formula  space group  case  theory  remark  result
Ag1 Ba1 La1 S3  P2_1/m  neutral vacancy on the lanthanum sublattice (VLa), 24 atoms per supercell, pure elements as reference  DFT (PBEsol)  -  formation energy 8.0 eV
Ag3 Mg2 Pt1  P2/m  -  r2SCAN meta-GGA  -  volume 17 Å³ per atom
Ca3 Mg1 N1  Pm-3m  bismuth at the magnesium position (BiMg), substituted fraction x = 1/8  r2SCAN meta-GGA  -  lattice constant a 4.986 Å; mean distance from the doped site to its 12 nearest neighbours 3.495 Å; change in volume per atom -0.867 %
Al5 Ni2 Pt2 Ru1  P4mm  (110) surface plane, 4.2 Å slab  r2SCAN meta-GGA  -  density of states within about 0.2 eV of the Fermi level 0.523 states/eV per atom
D0c Pt3Al  -  tungsten at the platinum position (WPt) (site 1 of 2), dopant: W, 4.17%  HSE06 hybrid DFT  -  density of states within about 0.4 eV of the Fermi level 0.362 states/eV per atom
InGa3As3Sb  P3m1  -  optB88-vdW  -  calculated gap between filled and empty levels 0.000 eV
Cs4Mg2SnSi  Amm2  -  PET-OMat-S (machine-learned potential)  -  bulk modulus 11 GPa
Ba1 Sr1 Zn2  R3m  neutral antisite barium on the strontium sublattice (BaSr), 28 atoms per supercell, pure elements as reference  HSE06 hybrid DFT  doubtful: it includes the strain energy of another functional's geometry  formation energy 0.0 eV